Computed values

Compound, System, Method, Si–Si_LG distance (LG: leaving group) [angstrom]
second intermediate in the aqueous cleavage of the Si-Si bond of Si(SiH3)(OH)F-SiH3 (a cluster model of silicon) by HF, "3 further explicit waters, etchant at 1 mol/L, associative path; at this point: with the bond broken and a new group on the center", B3LYP-D4/C-PCM, 4.188